{"compound": "a-InGaZnO4 (low density, 4.75 g/cc)", "system": "Ga atom (bonded to 4 O; 3.26 Å from the defect) at an O vacancy holding one H (charge +1; as H on metal; the missing O was bonded to 1 Ga and 2 Zn; nearest metals Ga at 1.8 Å, Zn at 2.1 Å, Zn at 2.8 Å, In at 3.1 Å and Ga at 3.7 Å)", "method": "r2SCAN meta-GGA", "remark": "such values missed their lab check; a learned potential made the glass", "NQCC C_Q for Ga-71 [MHz]": 20.6, "electric field gradient asymmetry parameter": 0.62}